Simulation summary

| Crystal | System | Functional | d(Al-As) of the new bond, product [Å] | d(C-Ga) of the new bond, product [Å] |
|---|---|---|---|---|
| clean β2(2×4)-reconstructed GaAs(001) | reaction Al(CH3)3(g) → Al(CH3)2* + CH3* (dissociative adsorption; Al(CH3)2 goes to the As atom and CH3 to the Ga atom) at a threefold atom at the trench's edge and the dimer atom that it bears (bare Ga and bare As), lateral cell area of 2.55 nm² | r2SCAN+rVV10 | 2.43 | 1.98 |